[DFT-PBEsol] TaIrGe [P-6m2], constrained to the HfIrGe lattice: density of states within about 0.2 eV of the Fermi level = 0.267 states/eV per atom, mean Fermi velocity = 4.238 10⁵ m/s, Drude plasma energy (mean over directions) = 3.036 eV, Drude plasma energy (in the basal plane) = 2.991 eV, Drude plasma energy (along c) = 3.123 eV, resistivity times mean free path, ρλ (mean over directions) = 29.19 10⁻¹⁶ Ω m²
[DFT-r2SCAN] Ti₃Mn₃Ir₂RhSn₃ [Imm2]: highest zone-centre vibration of the computed cell = 283.3 cm⁻¹, energy of mixing from TiMnRhSn and TiMnIrSn in the F-43m structure = -0.395 meV/atom
[DFT-r2SCAN] MgZnO₂ [Pmmn], under biaxial strain of +2% in the (100) plane: volume = 9.8 Å³/atom
[rVV10] HfSnPtS₆ [P3m1]: bulk modulus = 43 GPa
[DFT (LDA)] Ba₂Au [P-3m1]: volume = 44.6 Å³/atom
[DFT-HSE06] TbGeBi [Cmcm]: net magnetic moment = 2.02 μB/atom
[RPA@r2SCAN] Ta2Ni [Fmmm]: formation energy = -0.08 eV/atom
[DFT-r2SCAN] TaW₂ReP₄ [P-6m2]: density of states within about 0.2 eV of the Fermi level = 0.443 states/eV per atom
[DFT-HSE06] ZrRhNiCu [Pmmm], +1.5% uniaxial strain along [001]: calculated band gap = 0.00 eV
[DFT-r2SCAN] Mg₃Zn₂S₃Se₂ [Cm]: volume = 22.7 Å³/atom
[HSE12s] Y₃Pt₂Ga [P4/mmm] (remark: without LO-TO splitting): highest zone-center phonon frequency = 199 cm-1
[vdW-DF2] KGaF3 [P-1]: formation energy = -2.79 eV/atom
[DFT (LDA)] Al₃P₂Sb [I-4m2]: volume = 22.6 Å³/atom
[DFT-r2SCAN] CsErS2 [R-3m], +1.2% biaxial strain in the (0001) plane: net magnetic moment = 0.75 μB/atom
[HSE12] Ge4Si3C [Pm], -2.4% biaxial strain in the (100) plane: density of states within about 0.2 eV of the Fermi level = 0.045 states/eV per atom, energy relative to the unstrained cell = 15.82 meV/atom, mean in-plane stress, positive in tension = -5.896 GPa
[AM05] CaTi₂Ga₄ [I4/mmm] (remark: doubtful: the average over energy may be far from the value at the Fermi level itself, and can even change the other way): density of states within about 0.2 eV of the Fermi level = 0.774 states/eV per atom